Computed values

With ωB97M-V/SMD//B3LYP-D4, we obtain for the second transition state in the aqueous cleavage of the Si-O bond of Si(OH)3-OH by OH⁻ with N(CH3)4⁺ (3 further explicit waters, etchant at 1 mol/L, its parts already together, associative path; at this point: Si-O breaks) a WBI(Si–O_leaving) of 0.21, an IAO net charge q(Si) of the central atom of 1.89 e and an IAO charge on the leaving O of -0.90 e.

Calculations on a Zn atom (bonded to 4 O; 3.57 Å from the defect) at an O vacancy holding one H (charge +1; as H on metal; the missing O was bonded to 2 In and 2 Zn; nearest metals Zn at 1.9 Å, In at 2.1 Å, In at 2.2 Å, Zn at 2.3 Å and Zn at 3.0 Å) in amorphous oxide of In and Zn in the atomic ratio 1:1 with r2SCAN (remark: such values missed their lab check; a learned potential made the glass) yield a ⁶⁷Zn quadrupolar coupling constant C_Q of 21.2 MHz and an EFG tensor asymmetry of 0.30.

Calculations on O diffusion along the coincidence interface of W(110) with N-terminated TiN(111) (matched at 14:13 surface cells, rotated by 0.8°, TiN strained by 0.8% and -2.2%) with RPBE (remark: the same calculation in r2SCAN missed its lab check; an idealized interface) yield a diffusion barrier of interstitial O along [-111] of 1.55 eV and a diffusion barrier of interstitial O along [1-12] of 1.55 eV.

Calculations on a supported 2-atom Mg cluster on bare NiSi(010) (Pnma, shortest axis along b) with r2SCAN+rVV10 (remark: the thin slab distorts; the surface is metastable, as it has a lower form; this method missed its lab check; reactions weren't searched for, so a lower one may exist) yield an energy of the configuration with broken surface bonds relative to the lowest-energy intact one of 0.00 eV.

With PBEsol, we obtain for Mo-site P at the commensurate tetragonal MoSi2(110)/TiN(111) heterointerface, N-terminated on the TiN side (one solute atom per 0.71 nm², matched at 4:9 surface cells, rotated by 0.1°, TiN strained by 0.9% and 0.6%) (remark: not checked against measurements; an idealized interface, with no sites tried inside the TiN; the solute relaxes over 1 Å off that site) a min E_seg vs. substitutional solute in bulk MoSi2 (E_seg < 0: segregation favored) of -4.68 eV.

Calculations on a nearest-neighbor Si_In–Mo_In pair in cubic In2O3 (charge +2, spin 1, on the In site with 6 O at a mean 2.19 Å and the In site with 6 O at a mean 2.19 Å, about C1 symmetry, nucleus: Mo with 6 O at 1.92 to 2.27 Å, part of the defect and with the most spin) with HSE06 (remark: transition-metal guests' couplings missed their lab check; the orbital term is left out, and may be large) yield a ⁹⁵Mo Fermi contact coupling of 81.8 MHz and an anisotropic ⁹⁵Mo hyperfine constant b (A∥ = a + 2b) of -11.5 MHz.

Calculations on Zn_La in hexagonal La2O3 (P-3m1) (charge -2, spin 1/2, about Cs symmetry, nucleus: La with 7 O at 2.38 to 2.82 Å, 3.73 Å from the atom with the most spin, mean of 3 alike) with r2SCAN on HSE06 geometries (remark: this charge is never the stable one; the isotropic part lacks core polarization) yield a ¹³⁹La isotropic hyperfine coupling constant of 28.9 MHz and an anisotropic ¹³⁹La hyperfine coupling constant b (A∥ = a + 2b) of 5.07 MHz.

Calculations on wurtzite-structure AlN with 6.25% anion-site occupancy by oxygen and 2.08% charge-compensating metal-site vacancies ((0001) film at -3% biaxial strain, Al47N45O3 cell, uniform polarization reversal through the layered hexagonal structure) with LDA yield a P_s = ΔP/2 along the c axis of 147.2 μC/cm2.

Calculations on one added atom of indium in orthorhombic Si2Zr (Cmcm) (having taken the site of one Si, which it pushed off) with r2SCAN yield a Bader charge on In of -0.14 e, a magnetic moment on the In atom of 0 μB, a trace of the relaxation volume tensor of 23.3 Å³, a shortest In-Si interatomic distance of 2.62 angstrom and a shortest In-Zr interatomic distance of 2.89 angstrom.

Calculations on O on C's site next to Ti on Si's site in 4H-SiC (P63mc) (4H polytype, charge +1, spin 1/2, on the hexagonal site of C and the quasi-cubic site of Si, about Cs symmetry) with HSE06 yield a net spin magnetization summed over all C sites of 0.03 electrons, a net spin magnetization summed over all O sites of 0.04 electrons, a net spin magnetization summed over all Si sites of 0.08 electrons and a net spin magnetization summed over all Ti sites of 0.86 electrons.

Calculations on Zn(acac)* → Zn* + acac* on the Pt(111) surface (acac: acetylacetonate) with rev-vdW-DF2 (remark: this method puts whole depositions too far uphill) yield a reaction energy relative to isolated adsorbed species, without coadsorbate interactions of 0.77 eV.

With LDA, we obtain for monoclinic (P21/c) ZrO2 with Ca on 6.25% of the cation sites and Ta on 12.5% of the cation sites (stress-free, one quasi-random Zr26Ta4Ca2O64 cell) a direction-averaged clamped-strain static permittivity of 20.0, a minimum principal value of the static relative permittivity tensor at fixed strain of 16.1, an intermediate principal low-frequency dielectric constant at constant strain, ionic plus electronic of 20.8 and a maximum principal value of the clamped static dielectric tensor (constant strain) of 22.9.

With HSE06 on r2SCAN geometries, we obtain for BAs (space group F-43m) doped with 5.7×10²⁰ cm⁻³ Te occupying 1.56% of the As sublattice (periodic array of neutral dopants, at the undoped r2SCAN lattice, no spin-orbit coupling) (remark: not checked against measurements) an E_F − E_CBM of the pure host at equal electron concentration with a homogeneous compensating background charge of 0.206 eV.

Calculations on interstitial W in monoclinic HfO2 (P21/c) (charge 0) with r2SCAN (remark: such values missed their lab check, which had only other elements; the ground state's spin is unsure; the frozen core may make Hf's shifts 10 to 20% too large) yield a Hf 4f binding energy shift from the defect-free crystal in the initial-state approximation, for one atom 2.6 Å from the defect centre (lower value of 2 site types at this distance) of -0.87 eV, an initial-state Hf 4f core-level binding energy shift relative to the pristine crystal for an atom 2.6 Å from the defect center (higher value of 2 inequivalent site types at that distance) of -0.64 eV, a Hf 4f binding energy shift from the defect-free crystal in the initial-state approximation, for one atom 2.8 Å from the defect centre (lower value of 2 site types at this distance) of -0.46 eV, an initial-state Hf 4f core-level binding energy shift relative to the pristine crystal for an atom 2.8 Å from the defect center (higher value of 2 inequivalent site types at that distance) of -0.29 eV, an initial-state Hf 4f core-level binding energy shift relative to the pristine crystal for an atom 3.0 Å from the defect center of -0.33 eV and an initial-state Hf 4f core-level binding energy shift relative to the pristine crystal for an atom 3.2 Å from the defect center of 0.17 eV.

Calculations on a free-standing (-111) film of 6 cation layers cut from monoclinic (P21/c) ZrO2 (bare, doped with 1 Ce for Zr per 44 Å² cell, dopants in the second cation layer) with r2SCAN+rVV10 (remark: not checked against measurements; the k-mesh can miss a band edge) yield an IP (surface near the dopants) of 6.83 eV, an ionization energy I of the face farther from the dopants of 6.85 eV, a depth of the conduction band minimum below the vacuum level of the face near the dopants of 4.80 eV, an electron affinity of the far surface of 4.81 eV and a calculated bandgap energy (counting any surface states) of 2.03 eV.

With r2SCAN molecular dynamics, we obtain for the recoil ejection of O from the surface of O/Ge(100) at a coverage of 3.1 nm⁻² (substrate initially bare with p(2×2) buckled dimers) (kick along the outward normal to the O atom, which has 2 O-Ge bonds to the surface and lies 0.13 Å below the highest atom, 1.28 nm² cell at 0 K, one trajectory after a recoil of 7.963 eV) a potential energy change at 5.55 fs of 0.52 eV, a potential energy change at 11.51 fs of 2.22 eV, a potential energy change at 17.35 fs of 4.08 eV, a potential energy change at 26.32 fs of 5.50 eV, a potential energy change at 37.54 fs of 6.09 eV and a potential energy change at 50.85 fs of 6.51 eV.